{"formula": "Ca2PuBr6", "sg": "R-3", "xc": "DFT-HSE06", "theoretical least direct gap [eV]": 1.75}